Calculated properties

crystal & symmetry & case & method & density of states N(E) averaged over approximately E$_F$ ± 0.4 eV [states/eV per atom] \\
\hline
TiRu2NiAl2 & P4mm & Ga substituting for Al (next to 5 Al, 4 Ni, 4 Ru and 1 Ti), 1 in 8 & PBEsol & 0.429 \\